Simulation summary

Sc4GaC2Bi (P-6m2, hexagonal), neutral scandium vacancy (site 1 of 2), 32 atoms per supercell
functional: HSE12s
average DOS within approximately ±0.4 eV of the Fermi level: 0.338 states/eV per atom

Ti2Mn3Si (P63/mmc)
functional: HSE06 hybrid DFT
average DOS within approximately ±0.4 eV of the Fermi level: 0.625 states/eV per atom

WMo3Cu2Al10 (Cmmm, orthorhombic), neutral copper vacancy, 32 atoms per supercell
functional: rev-vdW-DF2
average DOS within approximately ±0.4 eV of the Fermi level: 0.203 states/eV per atom

MgAg8Sn2 (P-1), neutral C interstitial, 33-atom cell
functional: DFT (PBEsol)
average DOS within approximately ±0.4 eV of the Fermi level: 0.289 states/eV per atom

PdNi2Ag3In9 (P3m1, trigonal)
functional: r2SCAN meta-GGA
average DOS within approximately ±0.4 eV of the Fermi level: 0.289 states/eV per atom

TiNb2N3 (P-6m2, hexagonal), phosphorus-for-nitrogen substitution (next to 6 Nb), substituted fraction x = 1/12
functional: DFT (PBEsol)
average DOS within approximately ±0.4 eV of the Fermi level: 0.435 states/eV per atom

modified-fluorite ruthenium oxide, gallium-for-ruthenium substitution, substituted fraction x = 1/8
functional: DFT (PBEsol)
average DOS within approximately ±0.4 eV of the Fermi level: 0.549 states/eV per atom

La2Pt3Al4Sn (P-4m2, tetragonal)
functional: optPBE-vdW
average DOS within approximately ±0.4 eV of the Fermi level: 0.595 states/eV per atom

Al2PAs (R-3m, rhombohedral), antimony-for-arsenic substitution, 25% Sb substitution
functional: MS-PBEl
average DOS within approximately ±0.4 eV of the Fermi level: 0.261 states/eV per atom

CaIn3 (P63/mmc)
functional: r²SCAN+SOC
average DOS within approximately ±0.4 eV of the Fermi level: 0.475 states/eV per atom

Zr3Ti3GaBi2 (P-62m, hexagonal)
functional: DFT (PBEsol)
average DOS within approximately ±0.4 eV of the Fermi level: 0.572 states/eV per atom

HfZr5C5 (P-1, triclinic), neutral zirconium vacancy (site 1 of 3), 33 atoms per supercell
functional: r2SCAN meta-GGA
average DOS within approximately ±0.4 eV of the Fermi level: 0.309 states/eV per atom

Mg2La8In (C2/m, monoclinic)
functional: r2SCAN meta-GGA
average DOS within approximately ±0.4 eV of the Fermi level: 1.079 states/eV per atom

Mg4Co (C2/c, monoclinic), iron-for-cobalt substitution, substituted fraction x = 1/6
functional: r2SCAN meta-GGA
average DOS within approximately ±0.4 eV of the Fermi level: 0.405 states/eV per atom
degree of spin polarisation around EF: -18.00 %
total magnetic moment per cell: 8.8 Bohr magnetons
max. atomic spin moment ms: 2.668 Bohr magnetons

fluorite-type plutonium(II) hydride, neutral carbon at an interstitial site, 24 atoms per supercell
functional: DFT-LDA
remark: not the ground state
average DOS within approximately ±0.4 eV of the Fermi level: 1.802 states/eV per atom
degree of spin polarisation around EF: 89.05 %
total magnetic moment per cell: 40.3 Bohr magnetons
max. atomic spin moment ms: 4.925 Bohr magnetons

Ag2Cu (P4/mmm, tetragonal)
functional: r²SCAN+D3(BJ)-ATM+SOC
average DOS within approximately ±0.4 eV of the Fermi level: 0.264 states/eV per atom